HSE06-D3(BJ) on r2SCAN+rVV10 geometries predicts that monolayer α-In2Se3 (tetrahedral side down) sliding over monolayer α-In2Se3 (tetrahedral side up) from the AcBbA BcCaB to the AcBbA CaAbC configuration (at -4% biaxial strain, sites lettered from the bottom, anions in capitals) (remark: not checked against measurements; a layer's own planes slip at some shifts, so it may keep its form only by symmetry) has a change in the electrostatic potential rise from the vacuum below to the vacuum above of 16.1 mV and a switchable 2D polarization (half the absolute change in out-of-plane dipole moment per unit area) of 0.071 pC/m.